Q: What does AM05 give for GaAlN2 in R3m?
A: The hole conductivity effective mass (directional harmonic mean) is 0.496 m₀.

Task: estimate the PBEsol result for YGaN$_{2}$ in P3m1 (remark: doubtful).
Answer: hole conductivity effective mass (directional harmonic mean) 2.639 m₀

Q: What does LDA give for LaRh$_{2}$As$_{2}$ in P4/nmm ((001) plane strained biaxially by -0.75%)?
A: The mean density of states in a window of roughly ±0.2 eV centred on E$_{F}$ is 0.654 states/eV per atom.

Task: estimate the rigid-ion Morse (force field) result for Mg2SnGeO6 in R3 (+6.75% shear strain between [1-100] and [0001]).
Answer: E$_{strain}$ 8.493 meV/atom and τ 3.679 GPa

Task: estimate the MACE-MPA-0 (machine-learned potential) result for GaAlAsSb in Pmm2 (under uniaxial strain of +2% in the [100] direction).
Answer: E$_{strain}$ 2.581 meV/atom and uniaxial stress (tension positive) 1.542 GPa

Q: What does LDA give for Ru$_{7}$Ir$_{3}$ in P-6m2?
A: The average volume per atom is 13.4 Å³ per atom.

Q: What does SevenNet-l3i5 (machine-learned potential) give for CdZnV$_{4}$O$_{8}$ in F-43m?
A: The bulk elastic modulus is 145 GPa.

Task: estimate the AM05 result for Ba2ZrSnO6 in P4/mmm.
Answer: average volume per atom 14.4 Å³ per atom

Task: estimate the PBE+D3(BJ) result for NbW$_{3}$S$_{8}$ in P6$_{3}$/mmc.
Answer: average volume per atom 17.6 Å³ per atom

Task: estimate the PBE result for a sheet of ordered Cd0.5Mg0.5Cl2.
Answer: lattice parameter a 3.770 Å, b 6.572 Å, mean nearest-neighbour (NN) spacing 2.559 Å, vertical distance between the top and bottom atoms 2.856 Å, d$_{min}$(Cl–first shell) 2.535 Å and longest Cl–X distance (X = first-shell neighbor) 2.666 Å

Q: What does optB88-vdW give for Ge$_{2}$SeTe in R-3m?
A: The calculated smallest direct gap is 0.339 eV.

Q: What does HSE06@PBE give for KBiHf$_{2}$O$_{6}$ in Amm2?
A: The calculated smallest direct gap is 5.377 eV.